crystal	system	theory	remark	ΔrE for separately adsorbed species [eV]
elementary step AlH(acac)* → AlH* + acac* over the Ru(0001) slab	acac: acetylacetonate	optB88-vdW//rev-vdW-DF2	this method puts whole depositions too far uphill	1.11
Si2Cl6* → 2 SiCl3* on Ni/Si-terminated NiSi(111)	-	RPBE//rev-vdW-DF2	not checked against measurements	-1.47
decomposition of adsorbed Ta(CH3C(CH2)CH3)I4 into adsorbed TaI4 and adsorbed CH3C(CH2)CH3 on the Al-terminated (110) surface of Al3Ta	-	r2SCAN+rVV10//rev-vdW-DF2	this method puts whole depositions too far uphill	-0.96
the reaction HI* + O* → OH* + I* on Si-terminated NiSi2(111)	-	RPBE//rev-vdW-DF2	not checked against measurements	-2.07